Calculated properties

crystal; system; method; atomic-sphere-projected spin magnetic moment of the sulfur at 95.75 fs into the trajectory [μ_B]
HfO2(-111) (monoclinic phase), bare surface modified by O → S exchange at 3.1 nm⁻²; recoil ejection of S from the surface, single trajectory, topmost S bonded to 2 Hf atoms of the slab and given 7.964 eV of kinetic energy along the outward normal, 1.31 nm² supercell, T = 0 K; r²SCAN molecular dynamics; 0.84